First-principles data

[r2SCAN+U] Cr3O4 in I41/amd, at a temperature of 600 K: median heat-carrier MFP = 47 nm, median v_g (heat carriers) = 3.8 km s⁻¹, median phonon scattering time for heat-carrying modes = 7.3 ps
[r2SCAN+rVV10] CdInSbS in R3m, at a temperature of 300 K: median heat-carrier MFP = 130 nm, median v_g (heat carriers) = 1.8 km s⁻¹, median phonon scattering time for heat-carrying modes = 61 ps
[r2SCAN+rVV10] Ba4SrS5 in Immm, at a temperature of 600 K: median heat-carrier MFP = 31 nm, median v_g (heat carriers) = 2.1 km s⁻¹, median phonon scattering time for heat-carrying modes = 13 ps
[r2SCAN+rVV10] BaAl2Te2Se2 in Cccm, at a temperature of 300 K: median heat-carrier MFP = 18 nm, median v_g (heat carriers) = 1.6 km s⁻¹, median phonon scattering time for heat-carrying modes = 10 ps
[r2SCAN+U] Mg2NiO3 in C2/m, at 300 K: median heat-carrier MFP = 87 nm, median v_g (heat carriers) = 5.0 km s⁻¹, median phonon scattering time for heat-carrying modes = 16 ps
[r²SCAN] ZnInON in Pca21, at 300 K: median heat-carrier MFP = 120 nm, median v_g (heat carriers) = 2.5 km s⁻¹, median phonon scattering time for heat-carrying modes = 49 ps
[r²SCAN] Cu2SiSe3 in Cmc21, at a temperature of 300 K: median heat-carrier MFP = 170 nm, median v_g (heat carriers) = 2.2 km s⁻¹, median phonon scattering time for heat-carrying modes = 58 ps
[r2SCAN+rVV10] Ag3VSe4 in P-43m, at a temperature of 300 K: median heat-carrier MFP = 36 nm, median v_g (heat carriers) = 1.3 km s⁻¹, median phonon scattering time for heat-carrying modes = 23 ps
[r²SCAN] Rh2(SeO3)3 in P63/m, at a temperature of 300 K: median heat-carrier MFP = 82 nm, median v_g (heat carriers) = 2.4 km s⁻¹, median phonon scattering time for heat-carrying modes = 32 ps
[r2SCAN+rVV10] Ba6PdSe5 in C2/m, at 300 K: median heat-carrier MFP = 33 nm, median v_g (heat carriers) = 1.6 km s⁻¹, median phonon scattering time for heat-carrying modes = 19 ps
[r²SCAN] In2S3 in I41/amd, at 600 K: median heat-carrier MFP = 38 nm, median v_g (heat carriers) = 2.4 km s⁻¹, median phonon scattering time for heat-carrying modes = 16 ps
[r2SCAN+rVV10] Sn3IrS8 in C2/m, at a temperature of 300 K: median heat-carrier MFP = 62 nm, median v_g (heat carriers) = 3.0 km s⁻¹, median phonon scattering time for heat-carrying modes = 20 ps
[r²SCAN] ZrTi2O6 in Cm, at 300 K: median heat-carrier MFP = 4.3 nm, median v_g (heat carriers) = 3.5 km s⁻¹, median phonon scattering time for heat-carrying modes = 1.3 ps
[r2SCAN+rVV10] Ba4GeP4 in P-43n, at a temperature of 300 K: median heat-carrier MFP = 110 nm, median v_g (heat carriers) = 2.1 km s⁻¹, median phonon scattering time for heat-carrying modes = 48 ps
[r²SCAN] TiAl2 in Cmmm, at 300 K: median heat-carrier MFP = 28 nm, median v_g (heat carriers) = 3.6 km s⁻¹, median phonon scattering time for heat-carrying modes = 9.3 ps
[r²SCAN] SrGaAsO in P63mc, at 600 K: median heat-carrier MFP = 13 nm, median v_g (heat carriers) = 2.3 km s⁻¹, median phonon scattering time for heat-carrying modes = 5.7 ps
[r2SCAN+rVV10] KGeH in P21/m, at a temperature of 300 K: median heat-carrier MFP = 19 nm, median v_g (heat carriers) = 2.1 km s⁻¹, median phonon scattering time for heat-carrying modes = 8.5 ps
[r2SCAN+rVV10] ScPSe2S2 in P-1, at a temperature of 300 K: median heat-carrier MFP = 31 nm, median v_g (heat carriers) = 2.2 km s⁻¹, median phonon scattering time for heat-carrying modes = 13 ps
[r²SCAN] MoAl3 in C2/m, at a temperature of 300 K: median heat-carrier MFP = 40 nm, median v_g (heat carriers) = 4.1 km s⁻¹, median phonon scattering time for heat-carrying modes = 8.3 ps
[r2SCAN+U] melilite Sr2CoSi2O7, at a temperature of 300 K: median heat-carrier MFP = 29 nm, median v_g (heat carriers) = 3.0 km s⁻¹, median phonon scattering time for heat-carrying modes = 10 ps
[r²SCAN] type-II clathrate Si, at a temperature of 600 K: median heat-carrier MFP = 260 nm, median v_g (heat carriers) = 4.7 km s⁻¹, median phonon scattering time for heat-carrying modes = 58 ps
[r²SCAN] PbTi3O7 in P21/m, at a temperature of 300 K: median heat-carrier MFP = 5.8 nm, median v_g (heat carriers) = 2.3 km s⁻¹, median phonon scattering time for heat-carrying modes = 3.5 ps
[r²SCAN] BiRh3O6 in Cmmm, at a temperature of 600 K: median heat-carrier MFP = 53 nm, median v_g (heat carriers) = 2.8 km s⁻¹, median phonon scattering time for heat-carrying modes = 17 ps
[r²SCAN] Ce3MnGaS7 in P63, at 600 K: median heat-carrier MFP = 23 nm, median v_g (heat carriers) = 2.4 km s⁻¹, median phonon scattering time for heat-carrying modes = 7.2 ps